Simulation summary

Ag₂CdIn₂ [C2/m, monoclinic] by r2SCAN -> permittivity at 633 nm (ε1) -24, permittivity at 633 nm (ε2) 36